According to DFT (r2SCAN), NpO2Cl2 [Pnma] has an absolute value of the spin moment μ_S at the Np site (SOC included) of 0.71 μ_B.
At the r2SCAN+rVV10 level, LiCaUS4 [Imma] shows an absolute value of the spin moment μ_S at the U site (SOC included) of 1.08 μ_B.